Calculated properties

A Hf atom (in C11H24HfN3; bonded to 3 N and 5 C, and to O of the surface) of reacted HfCp(NMe2)3 (turned into C11H24HfN3 (with H from the slab, on Hf and O)) on hydroxylated (001) surface of monoclinic HfO2 with 7.6 bridging OH groups per nm² (adsorbate coverage of 0.95 per nm²) was studied in r²SCAN on r²SCAN+rVV10 geometries (remark: other products may be lower), where its Bader atomic charge q(Hf) in the electronic ground state equals 2.38 e, its Bader atomic charge q(Hf) in the core-hole final state, hole charge counted equals 2.32 e and its Bader electrons gained by the adsorbate upon core-hole creation (overestimates the charge transfer) equals 0.26.